First-principles data

PBEsol ΔSCF on r²SCAN+rVV10 geometries gives a C atom (bonded to H and 2 C, and to 2 Ru of the surface) of intact adsorbed 3-hexyne on Ru(0001) with one fcc-bound H atom per top-layer Ru atom (coverage 0.99 per nm²) (remark: not checked against measurements; at best metastable, as a reacted form is lower; a bond of the surface opens) a core-level C 1s binding-energy shift (relative to C bonded to 2 C in gaseous hexyne, after adding the adsorbate-free surface's work function) of -0.59 eV. PBE0-D3(BJ)//ωB97X-D3(BJ) predicts that the gas-phase dissociative ionization e⁻ + Hacnac → CH3NHC(CH3)CHCO + CH3⁺ + 2 e⁻ (parent molecule: 4-methylamino-3-penten-2-one) has a thermodynamic threshold (T = 0 K) of 13.60 eV. HSE06 on r²SCAN+rVV10 geometries predicts that a Pca2_1 ZrO2 (011) slab in vacuum (8 cation layers) (polar axis c, at +1.5% biaxial strain, bare, faces named by its polarization as cut) (remark: not checked against measurements) has a ΔE_bulk of the parent crystal at the same strain vs. the strain-free m-phase (P21/c) of 80.8 meV per cation. scalar-relativistic MP2 gives an isolated pair of neutral F and La atoms (lowest electronic state found, relative to the separate atoms) (remark: not checked against measurements; the basis may hold a barely bound electron too tightly) a pair interaction energy at an interatomic distance of 0.35 Å of 2546.8 eV. PBEsol on r²SCAN+rVV10 geometries predicts that a short-circuited metal-ferroelectric-metal capacitor of P4mm BaTiO3(001) with SrO-terminated SrIrO3(001) as the metal (17 cation planes thick, ending in TiO2, cubic perovskite SrIrO3 strained to fit the film, abrupt single-domain model) (remark: the same calculation in r2SCAN+rVV10 missed its lab check; a band edge may be pinned at the Fermi level; includes any change in the interface's bonding) has a Φn(P away from electrode) − Φn(P toward electrode) of 0.56 eV. r²SCAN with semicore states gives an O atom (bonded to 3 In at 2.03 to 2.17 Å) in amorphous 5:1:3 indium-gallium-zinc oxide (defect-free, quenched sample 4) (remark: such values missed their lab check; a learned potential made the glass) an oxygen-17 quadrupolar coupling C_Q of 4.63 MHz. r²SCAN ΔSCF on HSE06 geometries gives a C atom (bonded to 1 H at 1.09 Å and 3 Si at 2.00 to 2.02 Å; 3.0 Å from the defect's centre; 0.5 Å into the amorphous SiO2 from the interface at the Si face (0001) of 4H-SiC) at an O vacancy (charge 0; 2.0 Å into the amorphous SiO2 from the interface at the Si face (0001) of 4H-SiC) in a stack of SiO2/4H-SiC structure (polar faces) after nitridation (remark: atoms' shifts narrowly missed their lab check; one small model of the interface; includes this model's interface dipole) a C 1s binding energy shift with respect to the average in the interior of defect-free 4H-SiC of 0.61 eV. ωB97M-V//r²SCAN+rVV10 gives the reaction In* + PMe3(g) → In(PMe3)* at a top In atom (originally bonded to 6 F) on InF3(01-12) (1.17 nm² cell) (remark: not checked against measurements) an energy of reaction for ligand uptake of -1.52 eV. DFT-r2SCAN gives an O atom (bonded to 1 In, 1 Ga and 1 Zn; 3.55 Å from the defect) at interstitial H (charge -1; as H on metal; nearest metals In at 1.7 Å, In at 2.4 Å, In at 3.1 Å, Zn at 3.3 Å and Zn at 3.6 Å) in amorphous In-Ga-Zn oxide (In:Ga:Zn = 4:2:3) (remark: not checked against measurements; a learned potential made the glass; usually not the lowest form at this charge; without the cell's charged background, about 0.2 eV higher per unit of positive charge; with the core hole its sign may differ) an O 1s XPS binding energy shift (initial-state approximation) referenced to the mean of all O sites in the defect-free film of -0.10 eV and an O 1s binding energy shift without final-state effects, relative to the same atom in the absence of the defect of -0.15 eV. r²SCAN+rVV10 gives a short-circuited metal-ferroelectric-metal capacitor of P4mm PbTiO3(001) with RuO2-terminated SrRuO3(001) as the metal (17 cation planes thick, ending in PbO, at -1% biaxial strain, cubic perovskite SrRuO3 strained to fit the film, abrupt single-domain model) (remark: not checked against measurements; sensitive to spin; carriers spilled into the film in r2SCAN+rVV10, so barriers and fields reflect a pinned band edge, not the interface) an electric displacement field at the center of the film of 77.6 μC cm⁻². RPBE//r²SCAN+rVV10 gives a full inhibitor layer of 1-octanethiol (bound by OctSH → C8H17S* + ½ H2) on Cu (111), bare (1.48 nm² cell, 6.1 molecules per nm²) (remark: r2SCAN+rVV10 missed its lab check on layers' densities and losses) a mean energy of reaction per molecule of 0.44 eV and a reaction energy of putting back the most weakly held molecule of 1.48 eV. r²SCAN molecular dynamics gives a recoiling Si atom in Si in Fd-3m (bonded to 4 Si, 144-atom cell at 0 K, kicked about 3° off [-2-1-1], 59° from pointing at a bonded neighbour, on a line that passes 0.8 Å from the Si atom 4.4 Å ahead) a peak displacement of the struck atom (6.91 eV recoil) of 2.18 Å, a peak displacement of the struck atom (8.29 eV recoil) of 2.54 Å, a peak displacement of the struck atom (9.95 eV recoil) of 2.98 Å, a peak displacement of the struck atom (10.9 eV recoil) of 3.28 Å and a peak displacement of the struck atom (11.9 eV recoil) of 4.92 Å. r²SCAN+rVV10 predicts that a free-standing (01-12) film of 8 cation layers cut from α (corundum, R-3c) Al2O3 (indexed on a 4.8 × 4.8 × 13.0 Å cell, at +2% biaxial strain, bare) (remark: the same calculation in HSE06 missed its lab check; the k-mesh can miss a band edge) has a mean bulk-based ionization potential (IP) of the top and bottom surfaces of 7.22 eV. DFT-PBEsol gives ZrO2 (polar orthorhombic Pca2₁) doped with Lu on 12.5% of the cation sublattice and charge-balanced by vacancies on 3.12% of O sites (stress-free, one quasi-random Zr28Lu4O62 cell) (remark: not checked against measurements) a mean electronic dielectric constant of 5.33. HSE06 ΔSCF on r²SCAN geometries gives an O atom (neighbours Zn at 1.89 Å (which has 4 O), Zn at 1.96 Å (5 O), In at 1.98 Å (5 O); 2.5 Å from the defect) at an O vacancy holding one H (charge -1; as H on metal; the missing O was bonded to 4 In; nearest metals Ga at 1.7 Å, In at 1.7 Å, In at 1.8 Å, In at 3.2 Å and Zn at 3.6 Å) in amorphous 4:1:1 indium-gallium-zinc oxide (remark: not checked against measurements; a learned potential made the glass; it may ionize in a larger cell; metals trap two of the electrons, and in HSE06 such forms are almost never as stable as charge +1; without the cell's charged background, about 0.2 eV higher per unit of positive charge) an O 1s core-level binding energy shift relative to the O average in the defect-free film of -0.76 eV. DFT-PBEsol gives orthorhombic (oIII, Pca2_1) HfO2 with 3.12% of its oxygen sites left vacant without charge compensation ((001) film at 0% biaxial strain, Hf32O62 cell, single domain, axis 1 the long one and 3 along the polarization as counted from fluorite) (remark: not checked against measurements) a piezoelectric coefficient e33 of -1.59 C/m2, a piezoelectric coefficient e31 of -1.37 C/m2, a piezoelectric coefficient e32 of -1.37 C/m2, a piezoelectric coefficient e15 of -0.18 C/m2 and a piezoelectric coefficient e24 of 0.70 C/m2. detailed balance with unit sticking on rev-vdW-DF2 gives adsorbed AlHF2 on Al/Co-terminated CoAl(110) (remark: this method missed its lab check on binding energies) a base-10 logarithm of the desorption rate constant in s⁻¹ at 200 °C of -10.7, a base-10 logarithm of the desorption rate constant in s⁻¹ at 300 °C of -6.0 and a base-10 logarithm of the desorption rate constant in s⁻¹ at 400 °C of -2.7. r²SCAN+rVV10 predicts that the reaction Si-H* + Ru(tmm)(CO)3 → Si-Ru(CO)3(tmm·H)* (Ru(tmm)(CO)3 = tricarbonyl(trimethylenemethane)ruthenium) on low-cristobalite SiO2(101) carrying 4.9 Si-H moieties per nm² (1.63 nm² cell) has a d_H-C (new bond, product state) of 1.08 Å and a d_Ru-Si (new bond, product state) of 2.54 Å. r²SCAN on r²SCAN+rVV10 geometries predicts that a surface Al atom (bonded to 6 Al, and to N of the adsorbate; 0.6 Å above the adsorbate-free surface's top heavy atom) beside the adsorbed product of the step Hf(NMe2)4 → Hf(NMe2)3* + NMe2* on bare (111)-oriented aluminum surface (coverage 0.91 per nm²) (remark: the product may have lower forms) has a net Bader charge of the aluminum atom in the ground state of 0.99 e and a final-state partial charge on Al from Bader analysis, including the charge of the core hole of -0.12 e. B2GP-PLYP-D3(BJ)//ωB97X-D3(BJ) gives InCl(AsH3)(g) dissociating to InCl(g) and AsH3(g) (remark: not checked against measurements) a BDE(0 K) of 0.21 eV. DD-PBE0 + transition-state theory with r²SCAN prefactors gives an O vacancy in amorphous InGaZnO4 of low density (5.53 g/cm³) (168-atom sample no. 7) (remark: a learned potential made the glass; not checked against measurements) a log10 of the defect diffusion coefficient in cm²/s at 100 °C, with the Fermi level at the CBM and trapping at charge 0 of -35.0, a log10 of the defect diffusion coefficient in cm²/s at 200 °C, with the Fermi level at the CBM and trapping at charge 0 of -27.6, a log10 of the defect diffusion coefficient in cm²/s at 300 °C, with the Fermi level at the CBM and trapping at charge 0 of -22.8 and a log10 of the defect diffusion coefficient in cm²/s at 400 °C, with the Fermi level at the CBM and trapping at charge 0 of -19.3. r²SCAN+rVV10 predicts that the reaction Hf(hfac)4* + 4 H* (on O) → Hf vacancy holding 4 H + Hf(hfac)4(g) at a top Hf atom (originally bonded to 5 O) on amorphous HfO2 at zero adsorbate coverage (1.19 nm² cell) (remark: not checked against measurements; a state may be metastable; crowded by its periodic images; one patch of a glass that a learned potential made) has an etch product desorption energy of 2.79 eV. rev-vdW-DF2 predicts that SiClCH3 adsorbed on Co(0001) has a net adsorbate charge (Bader partitioning of the electron density) of 0.14 e, a ΔWF on adsorption, 0.85 nm² per adsorbate of -0.45 eV and a top harmonic vibrational frequency of the adsorbed species of 3028 1/cm. unimolecular rate theory on CCSD(T)//PBE0-D3(BJ) predicts that gaseous Al(N(CH3)2)2(dmap) (10 Pa in 100 Pa of N2, dmap: 1-dimethylamino-2-propoxide) (remark: the same calculation in ωB97M-V missed its lab check on main-group rates) has a log10 of the total rate of unimolecular breakdown in one step, in s⁻¹, at 100 °C of -11.1, a log10 of the total rate of unimolecular breakdown in one step, in s⁻¹, at 200 °C of -6.0, a log10 of the total rate of unimolecular breakdown in one step, in s⁻¹, at 300 °C of -2.6, a log10 of the total rate of unimolecular breakdown in one step, in s⁻¹, at 400 °C of -0.3 and a T(k_tot = 0.01 s⁻¹) for one-step unimolecular decomposition of 325 °C.